DFT results

Compound; Case; Method; Remark; Result
reaction C6H6* → cyclo[CCHCHCHCHCH]* + H* on Al-terminated Al3Ti(110); -; r2SCAN+rVV10//rev-vdW-DF2; not checked against measurements; reaction energy at infinite separation of the adsorbed species 0.44 eV
Si(100)-(2×1):F with one F on each dimer atom; "etch step (*Si)2GeF2 → the surface without it + GeF2(g) (GeF2 leaving; once the site has reacted with 1 F2; Ge in place of the reacting Si atom), 1.18 nm² supercell"; HSE06-D3(BJ)//r2SCAN+rVV10 with a ωB97M-V cluster correction; not checked against measurements; reaction energy to the adsorbed products, before desorption 1.89 eV